First-principles data

hydrogen interstitial (H_i) in a-In-Ga-Zn-O with In:Ga:Zn = 1:3:2, simulation cell of 168 atoms, sample ID 5
functional: HSE06 (relaxed in HSE06) + transition-state theory with r2SCAN prefactors
remark: a learned potential made the glass; the activation energy is too high, to judge by measurements
log10 of the pre-exponential factor of the diffusion coefficient in cm²/s, q = +1, from 100 to 400 °C: -1.0

H_i in a-In-Ga-O (In:Ga = 2:1), simulation cell of 180 atoms, sample ID 6
functional: HISS + transition-state theory with r2SCAN prefactors
remark: a learned potential made the glass; the activation energy is too high, to judge by measurements
log10 of the pre-exponential factor of the diffusion coefficient in cm²/s, q = +1, from 100 to 400 °C: -1.0